Computed values

a C vacancy near the interface of SiO2 on the polar faces of 4H-SiC (model 3), 1.2 Å into the 4H-SiC from interface 1, the Si face, (0001), of 4H-SiC against SiO2, at a site bonded to 4 Si
functional: HISS
remark: one site in one model; the defect moves or rebonds away from this site; the same calculation in HSE06 missed its lab check
transition level above valence band of 4H-SiC (+2/0): 1.72 eV